crystal  symmetry  theory  formation energy per atom [eV atom⁻¹]
Pb$_{2}$BiIn$_{3}$S$_{8}$  C2/m  DFT-r2SCAN  -0.6
MgGe2Sb2Se2  R-3m  r²SCAN+rVV10  -0.4
Bi$_{2}$TeS$_{2}$  R3m  r²SCAN+rVV10  -0.4
Y3SnN  Pm-3m  DFT-r2SCAN  -1.2
L12 PdCu3  Pm-3m  DFT-PBEsol  -0.1
Se$_{6}$O$_{11}$F$_{2}$  C2  r²SCAN+D4  -0.9
Ni$_{6}$O$_{7}$  P$\bar{1}$  r²SCAN+U  -1.1
Sc$_{4}$Ti$_{2}$C$_{5}$  C2/m  DFT-r2SCAN  -0.7